Simulation summary

r²SCAN gives orthorhombic Ca2BiO2(AsO4) (Cmc21, no. 36) a constant-volume specific heat capacity at 298 K of 0.425 J/g·K.
r²SCAN gives orthorhombic Ba2Y(CO3)2F3 (Pbcn, no. 60) a constant-volume specific heat capacity at 298 K of 0.464 J/g·K.
r²SCAN predicts that orthorhombic PrBS3 (Pna21, no. 33) has a constant-volume specific heat capacity at 298 K of 0.411 J/g·K.
r2SCAN+U predicts that orthorhombic Ti2VO4 (Fdd2, no. 43) has a constant-volume specific heat capacity at 298 K of 0.633 J/g·K.
r²SCAN gives SmBS3 (Pna21) a constant-volume specific heat capacity at 298 K of 0.396 J/g·K.
r²SCAN predicts that BaB5O7F3 (Cmc21) has a constant-volume specific heat capacity at 298 K of 0.616 J/g·K.
r²SCAN gives rhombohedral MgHfO3 (R-3, no. 148) a constant-volume specific heat capacity at 298 K of 0.378 J/g·K.
r2SCAN+rVV10 gives monoclinic ordered ZnTe0.5Se0.5 (Cm, no. 8) a constant-volume specific heat capacity at 298 K of 0.283 J/g·K.